formula  case  theory  remark  result
freestanding (111)-oriented Hf₀.₅Zr₀.₅O₂ thin film 5 cation layers thick, cut from the ferroelectric orthorhombic Pca2_1 phase  polar axis c, Hf and Zr in alternate planes, with 1 × (3 O replaced by 2 N) on each face per 45 Å² cell  r2SCAN on r2SCAN+rVV10 geometries  not checked against measurements; includes the effect of the field from its faces' net charge  area-normalized excess energy ΔE/2A (average of both faces, relative to the crystal and free NH₃ and H₂O at 0 K) 3.161 J m-2; ΔE vs. bulk m-phase (P21/c) and free NH₃ and H₂O at 0 K 950.1 meV per cation; E_sub per 2 N replacing 3 O (bare film reference, NH₃ source, H₂O by-product, negative if favorable) 4.950 eV
self-supporting (011)-cut sheet of orthorhombic HfO₂ (polar space group Pmn2_1, No. 31) made up of 5 layers of cations  indexed on a 3.4 × 5.1 × 3.8 Å cell, 1×2 cell, with 1 × (O²⁻ added on the positive face and O²⁻ taken off on the negative face) per 87 Å² cell  LDA on r2SCAN+rVV10 geometries  not checked against measurements; includes the effect of the field from its faces' net charge; it may have no barrier to the lower form; only metastable  surface excess energy per unit area relative to the parent crystal, averaged over both sides 1.471 J m-2; total energy relative to the bulk m-phase (P21/c) 499.9 meV per cation
a free-standing (110) film of 2 cation layers cut from tetragonal (P42/nmc) ZrO2  indexed on a 3.6 × 3.6 × 5.2 Å cell, in-plane lattice relaxed, with areas as cut, bare, held to its symmetry  PBEsol on r2SCAN+rVV10 geometries  not checked against measurements; the film left that phase as it relaxed, and what it became depends on the search  surface excess energy per unit area relative to the parent crystal, averaged over both sides 2.068 J m-2; total energy relative to the bulk m-phase (P21/c) 1785.7 meV per cation; unsigned vacuum potential jump ΔV_vac between opposite faces 0.00 eV
I41/amd TiO₂ (anatase) as a freestanding (112) slab 2 cation layers thick  clean surface  r2SCAN+rVV10  not checked against measurements; the film left that phase as it relaxed, and what it became depends on the search  surface excess energy per unit area relative to the parent crystal, averaged over both sides 0.898 J m-2; unsigned vacuum potential jump ΔV_vac between opposite faces 0.00 eV